DFT results

Task: estimate the r²SCAN+rVV10 result for Ca₃CdTe₄ in P4̄3m.
Answer: shear modulus μ 4 GPa and elastic modulus (E) 13 GPa

Q: What does r2SCAN give for Ti3AlO in Cmcm?
A: The shear modulus μ is 38 GPa and the elastic modulus (E) is 106 GPa.

Task: estimate the PBEsol result for Zr₄TaC₄ in I4/m.
Answer: shear modulus μ 132 GPa and elastic modulus (E) 328 GPa

Task: estimate the r2SCAN result for Pr2MgFeO6 in C2/m.
Answer: shear modulus μ 70 GPa and elastic modulus (E) 182 GPa

Task: estimate the r2SCAN result for TaW in Pm-3m.
Answer: shear modulus μ 71 GPa and elastic modulus (E) 196 GPa

Task: estimate the r2SCAN result for Sn₃Te₂Se in P3̄m1.
Answer: shear modulus μ 31 GPa and elastic modulus (E) 76 GPa

Task: estimate the r2SCAN result for LaCuAl3 in I4mm.
Answer: shear modulus μ 58 GPa and elastic modulus (E) 142 GPa

Q: What does r2SCAN give for Hf4TiC5 in I4/m?
A: The shear modulus μ is 190 GPa and the elastic modulus (E) is 453 GPa.

Task: estimate the r²SCAN+U result for lithium nickel borate in C2/c.
Answer: shear modulus μ 39 GPa and elastic modulus (E) 104 GPa

Q: What does r2SCAN give for α-quartz-type GaAsO4 in P3121?
A: The shear modulus μ is 23 GPa and the elastic modulus (E) is 57 GPa.

Q: What does r²SCAN+rVV10 give for Sn₄SbTe₃ in I4/mmm?
A: The shear modulus μ is 24 GPa and the elastic modulus (E) is 62 GPa.

Q: What does r2SCAN give for Tb2PtCu in P21/m?
A: The shear modulus μ is 28 GPa and the elastic modulus (E) is 76 GPa.

Q: What does r2SCAN give for CaPbZr₂O₆ in P1?
A: The shear modulus μ is 69 GPa and the elastic modulus (E) is 179 GPa.

Task: estimate the r2SCAN result for Mn₅Al in C2/m.
Answer: shear modulus μ 65 GPa and elastic modulus (E) 151 GPa

Q: What does r²SCAN+rVV10 give for Ag₂CdSiTe₃Se in Cm?
A: The shear modulus μ is 14 GPa and the elastic modulus (E) is 38 GPa.

Task: estimate the r2SCAN result for Cu₅Ag in P4/mmm.
Answer: shear modulus μ 44 GPa and elastic modulus (E) 121 GPa

Task: estimate the r2SCAN result for CaCoN in P4₂/mmc.
Answer: shear modulus μ 59 GPa and elastic modulus (E) 151 GPa

Task: estimate the r2SCAN result for Ti₉O₂N₄ in P3̄c1.
Answer: shear modulus μ 139 GPa and elastic modulus (E) 347 GPa

Q: What does r2SCAN give for HfMn₆GaSn₅ in P6̄m2?
A: The shear modulus μ is 55 GPa and the elastic modulus (E) is 130 GPa.

Task: estimate the r2SCAN result for ditantalum silicide in I4/mcm.
Answer: shear modulus μ 124 GPa and elastic modulus (E) 315 GPa

Task: estimate the r2SCAN result for GaGeO₂ in R3̄m.
Answer: shear modulus μ 76 GPa and elastic modulus (E) 196 GPa

Task: estimate the r2SCAN result for MgCuZn in Imma.
Answer: shear modulus μ 60 GPa and elastic modulus (E) 148 GPa

Task: estimate the r²SCAN+U result for V₄O₅(PO₄)₂ in P1.
Answer: shear modulus μ 74 GPa and elastic modulus (E) 182 GPa

Task: estimate the r2SCAN result for LiNiZn₃ in Cmcm.
Answer: shear modulus μ 42 GPa and elastic modulus (E) 111 GPa

Task: estimate the r2SCAN result for Al2GeS in I-42d.
Answer: shear modulus μ 38 GPa and elastic modulus (E) 97 GPa

Q: What does r²SCAN+rVV10 give for ordered Mg₀.₅Cd₀.₅S in Pmn2₁?
A: The shear modulus μ is 18 GPa and the elastic modulus (E) is 50 GPa.

Task: estimate the r²SCAN+rVV10 result for DySnO₃Cl in C2/m.
Answer: shear modulus μ 38 GPa and elastic modulus (E) 100 GPa

Q: What does r²SCAN+rVV10 give for Be₂Si₂As₃P in C2?
A: The shear modulus μ is 67 GPa and the elastic modulus (E) is 161 GPa.

Task: estimate the r2SCAN result for Sr₃TiTa₄O₁₅ in Pc.
Answer: shear modulus μ 84 GPa and elastic modulus (E) 212 GPa

Q: What does r2SCAN give for SrCaCoN2 in C2/m?
A: The shear modulus μ is 32 GPa and the elastic modulus (E) is 85 GPa.

Task: estimate the r2SCAN result for Th₃OsSe₂ in C2/m.
Answer: shear modulus μ 24 GPa and elastic modulus (E) 66 GPa

Task: estimate the r2SCAN result for barium squarate in I4/mcm.
Answer: shear modulus μ 20 GPa and elastic modulus (E) 52 GPa